DFT results

ZnHfO3 (space group R-3c), holes by HSE06 with spin–orbit coupling → Seebeck coefficient at 300 K (doping 1e+18 per cm³) 644 μV/K, Seebeck coefficient at 300 K (doping 1e+19 per cm³) 446 μV/K, Seebeck coefficient at 300 K (doping 1e+20 per cm³) 251 μV/K, Seebeck coefficient at 300 K (doping 1e+21 per cm³) 87 μV/K
tetragonal WGe₂ (space group I4/mmm), positive charge carriers (holes) by r2SCAN with spin–orbit coupling (remark: The undoped crystal's own electrons and holes change the coefficient by 10 μV/K or more up to 10²¹ per cm³ at 300 K, up to 10²¹ at 600 K and up to 10²¹ at 900 K, and the second set's often at heavier doping and lower temperature too. Those values, of which some even have their sign reversed, hang on the overlap, and on giving electrons and holes the same relaxation time. HSE06 gives these bands no gap) → Seebeck coefficient at 600 K (doping 1e+18 per cm³) -13 μV/K, Seebeck coefficient at 600 K (doping 1e+19 per cm³) -12 μV/K, Seebeck coefficient at 600 K (doping 1e+20 per cm³) -10 μV/K, Seebeck coefficient at 600 K (doping 1e+21 per cm³) 8 μV/K
Nb3Te (space group Pm-3n) by r²SCAN → volume 18 Å³/atom
tetragonal Pd₂OCl₂ (space group I4₁/amd) by r²SCAN → energy above hull 26 meV/atom, cohesive energy 3.34 eV/atom, density 4.97 g/cm³
tetragonal RbMnP (space group P4/nmm), temp. 600 K by r2SCAN+rVV10 → lattice thermal conductivity within one 100 nm grain (a) 2.7 W/(m K), lattice thermal conductivity within one 100 nm grain (b) 2.7 W/(m K), lattice thermal conductivity within one 100 nm grain (c) 0.62 W/(m K)
triclinic Mg₂FeTeO₆ (space group P1) by r2SCAN+U and HSE06 (remark: signs depend on the cell's orientation) → piezoelectric strain coefficient (d11) -1.5 pC/N, piezoelectric strain coefficient (d12) 1.7 pC/N, piezoelectric strain coefficient (d13) 0.0 pC/N, piezoelectric strain coefficient (d14) 3.5 pC/N, piezoelectric strain coefficient (d15) -2.6 pC/N, piezoelectric strain coefficient (d16) 2.8 pC/N
NbRhSn half-Heusler, temp. 600 K by r²SCAN → lattice thermal conductivity 8.6 W/(m K), isotopically pure lattice thermal conductivity 8.7 W/(m K), lattice thermal conductivity in 100 nm grains 5.6 W/(m K), lattice thermal diffusivity 4.1 mm²/s, isochoric heat capacity 2.09 MJ/(m³ K), heat capacity weighted anharmonic linewidth percent of frequency 1.0
trigonal Ca₃Mg₂Cu₂P₄ (space group P-3m1), temp. 300 K by r²SCAN → lattice thermal conductivity 5.4 W/(m K), isotopically pure lattice thermal conductivity 5.5 W/(m K), lattice thermal conductivity in 100 nm grains 3.9 W/(m K), lattice thermal diffusivity 2.8 mm²/s, isochoric heat capacity 1.91 MJ/(m³ K), heat capacity weighted anharmonic linewidth percent of frequency 1.3